## C54 titanium disilicide [Fddd], -0.8% (100) biaxial strain
DFT (PBEsol) results
electron-phonon coupling parameter: 0.259
electronic mean free path at T = 300 K: 13.26 nm